## ZrCl4 adsorbed on GaN(0001), with NH2 on three in four of the top Ga atoms and NH3 on the rest, coverage 0.95 per nm², intact
ωB97M-V//r2SCAN+rVV10 results
remark: not checked against measurements; the slab has an unscreened polarization field
E_ads (negative for stable adsorption): -1.83 eV